[HSE06] hexagonal manganous sulfide (MnS) (space group P6_3/mmc): net spin moment = 0.00 Bohr magnetons per atom
[LDA] Ti2S3Te (space group P3m1), on the lattice of Mo2S3Te: net spin moment = 0.00 Bohr magnetons per atom